Simulation summary

PBEsol + Boltzmann transport with a constant relaxation time gives cubic Laves phase LaIr2 (r2SCAN-relaxed structure) (remark: the same calculation in r2SCAN missed its lab check on Hall coefficients for a constant mean free path) an ordinary weak-field Hall coefficient at 295 K (negative if electron-like) of -6.08 ×10⁻¹⁰ m³/C.

rev-vdW-DF2//r2SCAN+rVV10 gives the reaction Cl* + H* → HCl(g) (recombinative desorption) at the two atoms of one dimer (Si-Cl and Ge-H) on otherwise clean 2×1 surface of fully strained Si0.75Ge0.25(001) on Si, in-plane strain −1.0% (2.36 nm² supercell) (remark: not checked against measurements; one random arrangement of the alloy) a reaction energy (to the separated products) of 2.11 eV, a reaction energy (to the adsorbed products, before desorption) of 1.83 eV and a desorption energy of the gaseous product of 0.28 eV.

ωB97M-V//ωB97X-D3(BJ) gives the gas-phase ion-pair formation e⁻ + MeCH=NH → HCNH⁺ + CH3⁻ + e⁻ (parent molecule: ethanimine) (remark: not checked against measurements) a thermochemical threshold energy at 0 K of 10.82 eV.

ωB97M-V/SMD//B3LYP-D4 with 12 explicit outer waters gives the replacement of H2O in [SnF2(H2O)] by F⁻ to form [SnF3]⁻ in aqueous solution (remark: this method missed its lab check; the method's mean absolute error on like measurements is 1.8 log units) a log10 of the binding constant at 25 °C of 1.9 and a standard Gibbs energy of reaction at 25 °C of -10.6 kJ/mol.